Silicon replacing boron in Ca4LiB3N6 (Im-3m) (1 in 6) was studied in DFT-r2SCAN, where its lattice parameter along the a axis equals 7.175 angstrom, its avg. dopant–NN distance (2 neighbors) equals 1.612 angstrom and its atomic volume change ΔΩ/Ω0 equals 3.380 %.

Ag2CaSe2 (P-3m1) was studied in DFT (LDA), where its calculated minimum direct band gap equals 0.340 eV.

A sheet of CuS2C2O6F6 (P-1) (1 layer) was studied in r2SCAN+D3(BJ), where its cleavage energy equals 0.12 J/m^2.

Within DFT-PBEsol, AlIn3Sc2N6 (P31m) is found to have a static refractive index n(0) averaged over directions of 2.581.

a GaCu4Pt(10-10) slab (P-3m1) (7.2 Å film) was studied in SG4 (remark: doubtful: it includes the strain energy of another functional's geometry), where its surface energy γ equals 1.32 J/m^2.

PdCoTi2 (Cmmm) was studied in HSE12, where its electronic DOS in a window of about ±0.4 eV centered on the Fermi energy equals 0.618 states/eV per atom.

A neutral phosphorus vacancy in orthorhombic PVO4 (Cmcm) (36-atom cell) was studied in DFT-HSE06 (remark: not the ground state; doubtful), where its calculated maximum bandgap in the neighbourhood of the Fermi energy equals 1.482 eV.

Within DFT-PBEsol, Ni6CoRuSi8 (Pm) is found to have an electronic DOS in a window of about ±0.4 eV centered on the Fermi energy of 0.297 states/eV per atom.

a PdCo4Sc5(110) slab (P4/mmm) (4.3 Å film) was studied in DFT-PBEsol, where its electron work function equals 3.31 eV.

Within DFT-r2SCAN, the (10-10) surface of Mo2PtC (P-3m1) (10.0 Å film) is found to have a surface energy γ of 2.07 J/m^2.

Within r2SCAN+D3(BJ)-ATM, Cd substituting for Sn in ilmenite-type ZnSnO3 (R-3) (25% Cd) is found to have a net spin magnetic moment per cell of 2 μB and a largest single-site spin moment (m_max) of 0.313 μB.

Within DFT-PBEsol, a neutral O interstitial in ScCoPdZn (F-43m) (32-atom cell, from the pure elements) is found to have a ΔEf of -2.07 eV.